According to B3LYP-D4/C-PCM with no outer waters, aqueous [Ce(C6H15NO3)(H2O)5]³⁺ (capped square antiprismatic, doublet, ligand bound by 3 alcohol OH and 1 amine N, protonated at coordinated alcohol O ×3; ligand, in any protonation state: triethanolamine) has a shortest bond length from Ce to the ligand's alcohol OH of 2.528 Å, a longest bond length from Ce to the ligand's alcohol OH of 2.579 Å, a bond length from Ce to the ligand's amine N of 2.815 Å, a shortest bond length from Ce to water of 2.593 Å and a longest bond length from Ce to water of 2.623 Å.